At the DFT (PBEsol) level, Cu4AuU (F-43m, no. 216) (ε_[001] = +0.8%, uniaxial) (remark: not the ground state; doubtful: a reported test of magnetic order or of stability may not show what is said of it) shows a magnetic moment of 0.00 μB/atom.

At the HSE06+D3(BJ) level, SnTi4S7Se3 (P3m1, no. 156) (in the Hf4SnS7Se3 lattice) shows a calculated band gap of 0.88 eV.

According to MACE-MPA-0 (machine-learned potential), CuCoLa2Si4 (Amm2, no. 38) (remark: without LO-TO splitting) has a highest zone-center phonon of 344 cm-1.

At the DFT-LDA level, HfS3 (P21/m) (-1.5% uniaxial strain along [100]) shows an electron effective mass of 0.59 m_e.

According to DFT (PBEsol), NiPtBa2S6 (Fm-3m, no. 225) (at p = 1 GPa) has a density of states within about 0.2 eV of the Fermi level of 1.081 states/eV per atom.

At the rev-vdW-DF2 level, CrFCl2 (Immm) (remark: doubtful) shows an electron effective mass of 1.11 m_e.

According to DFT (PBEsol), Al2NiIr2MnTi2 (P-4m2, no. 115) has a bulk modulus of 221 GPa.

At the HSE06+D3 level, PtSn2ZrSe8 (P2/m, no. 10) shows a lattice constant a of 6.314 Å, a lattice constant b of 7.459 Å, a lattice constant c of 6.566 Å, a density of 6.205 g/cm³, a mean distance to the nearest neighbour of 2.586 Å and a β of the conventional cell of 90.69 °.